With PBE0-D3(BJ) on a saddle from the learned potential OrbMol-v2, we obtain for the gas-phase ligand exchange RhCl3 + Si2H6 → RhHCl2 + SiH3SiH2Cl (remark: not checked against measurements; DFT didn't confirm this saddle; a ground state's spin is unsure) a transition-state electronic energy relative to the separated reactants (singlet path) of -145.3 kJ/mol.
Calculations on an aluminum interstitial (Al_{i}) in monoclinic zirconium(IV) oxide (space group P21/c) (μ_i = μ_i(pure element) for every species) with hybrid DFT (HSE06) (remark: a lower state may be missing; not checked against measurements) yield a formation energy with Fermi level in mid gap of -1.64 eV, a most stable charge with Fermi level in mid gap of 3 e, a formation energy with Fermi level at valence band top (charge +3) of -9.54 eV and a formation energy with Fermi level at valence band top (charge +1) of -0.81 eV.
Calculations on monoclinic (P21/c) Hf0.5Zr0.5O2 with Sn on 12.5% of the cation sites (stress-free, one quasi-random Hf14Zr14Sn4O64 cell) with DFT (r2SCAN) (remark: not checked against measurements) yield an energy relative to the polar Pca21 phase of -44.4 meV per formula unit.
With one-shot HSE06 on r2SCAN+rVV10 orbitals and geometries, we obtain for a free-standing (111) film of 5 cation layers cut from cubic P-43m HfO2 (bare, held to its symmetry) (remark: not checked against measurements; keeps its phase only while its symmetry is held; the k-mesh can miss a band edge) an electron affinity (from the bulk band edge, face with the higher vacuum level) of 2.34 eV and an electron affinity (from the bulk band edge, face with the lower vacuum level) of 2.29 eV.
With DD-RSH-CAM, we obtain for a boron-for-oxygen substitution (BO) in YAG (yttrium aluminium garnet) (space group Ia-3d) (remark: the carriers may be the host's own; a charge may not be stable; the host's gap may be too wide) a transition level above valence band (-2/-3) of 7.55 eV and a transition level below conduction band (-2/-3) of 0.53 eV.
Calculations on O-atom loss on electron ionization of gaseous RuO2I (products: RuOI⁺ + O + 2 e⁻) with ωB97M-V//ωB97X-D3(BJ) (remark: not checked against measurements; unsure, as CCSD(T) disagrees; a ground state's spin is unsure; spin-contaminated) yield a thermochemical threshold energy at 0 K of 13.57 eV.
Calculations on the reaction MoO2I2* + AlH2* → AlH2I* + MoO2I* on Mo(110) with harmonic transition-state theory on RPBE//rev-vdW-DF2 (remark: a bond is so stretched that an adsorbate may be little more than its pieces; no saddle, and the path may rise further) yield a log10 of the backward rate constant in s⁻¹ (300 °C, per site at unit coverages) of 0.4.
With B2GP-PLYP-D3(BJ)//ωB97X-D3(BJ), we obtain for gaseous CH2tBu (name: neopentyl radical) an adiabatic electron affinity of 0.03 eV.
Calculations on gaseous SiF4(NHMe2) (name: (dimethylamine)tetrafluorosilicon) with PBE0-D3(BJ)//ωB97X-D3(BJ) (remark: not checked against measurements; the ion is at best metastable) yield an anion vertical detachment energy (the anion is in loosely held pieces) of 2.73 eV.
With PBE0-D3(BJ)//ωB97X-D3(BJ), we obtain for the gas-phase DEA reaction SnH(NH2)3 + e⁻ → Sn(NH2)3⁻ + H (remark: not checked against measurements) a thermochemical threshold energy at 0 K of 0.94 eV.
Calculations on BHCl* → BH* + Cl* on Ir(111) with r2SCAN+rVV10//rev-vdW-DF2 (remark: not checked against measurements) yield a reaction energy (each species adsorbed separately) of -0.75 eV.
Calculations on the step along [010] on the Al-ended (100) surface of NiAl (space group Pm-3m) (unreconstructed, one layer high, from the vicinal (401) surface with terraces 11.4 Å wide, lowest-energy edge termination in PBEsol at midway chemical potentials, whose least coordinated atom is Al with 8 neighbours, with 0.5 fewer Al atoms per period than the crystal and its terraces would have) with LDA on rescaled PBEsol geometries (remark: the same calculation in r2SCAN+rVV10 missed its lab check) yield a step formation energy per period (chemical potentials midway between the pure elements' limits) of 37 meV, a step formation energy per length (chemical potentials midway between the pure elements' limits) of 13.1 meV/Å, a step formation energy per period (Ni-rich, at pure Ni's chemical potential) of -318 meV and a step formation energy per period (Al-rich, at pure Al's chemical potential) of 392 meV.
With RPBE, we obtain for B2 PdCu (space group Pm-3m) (remark: not checked against measurements) a ballistic conductance per area (across the (001) plane) of 0.797 ×10¹⁵ S/m², a ballistic conductance per area (across the (110) plane) of 0.696 ×10¹⁵ S/m², a ballistic conductance per area (across the (111) plane) of 0.732 ×10¹⁵ S/m² and a ballistic conductance per area (mean over all planes) of 0.738 ×10¹⁵ S/m².
Calculations on CH on Ru(0001) with 3.9 preadsorbed CO per nm² (simulation cell of 1.02 nm² in the surface plane) with rev-vdW-DF2 yield a shortest bond from adsorbate C to surface Ru of 2.00 Å and a C-H bond length within the adsorbate of 1.11 Å.
Calculations on the three-pulse thermal ALD process for CoSi2 with Co(CH2CHCH2)(CO)3 first, SiCl4 second and H2 third on Si-terminated CoSi2(111) (doses: 10 Pa for 2 s then 100 Pa for 10 s then 100 Pa for 10 s, with 5 s purges) with a mean-field microkinetic model on rev-vdW-DF2 (worse than guessing on published processes) (remark: this model missed its lab check; growth from the precursor alone may be false; the model has no sink for the precursor's carbon, so any that stays limits growth; no growth of CoSi2, with solid C favoured; that may be false, as this functional puts deposition too far uphill) yield a net Co growth per cycle (100 °C) of 0.00 atoms/nm² and a net Si growth per cycle (100 °C) of 0.00 atoms/nm².
With LAK, we obtain for NiNbP (space group Pnma) (r2SCAN-relaxed structure, b < a < c) a mean Fermi velocity of 4.17 ×10⁵ m/s.